Simulation summary

Within DD-RSH-CAM, a Co_{Sc} center in bixbyite scandium oxide (site 8a, first coordination shell 6 × O, average site–O distance 2.12 Å) (remark: this method missed its lab check on levels) is found to have a zero-phonon line energy E_ZPL for capture of an electron by the defect with charge 0 of 4.30 eV, a relaxation energy for electron capture in charge state 0 of 1.25 eV, a mean energy of the phonons coupled to electron capture by a center of charge 0 of 73 meV, a Huang–Rhys factor (lower bound) for electron capture in the 0 charge state of 17.1, a classical nonradiative multiphonon (NMP) barrier for electron capture in charge state 0 of 1.86 eV and a luminescence band maximum for radiative capture of an electron by the defect with charge 0 of 3.05 eV.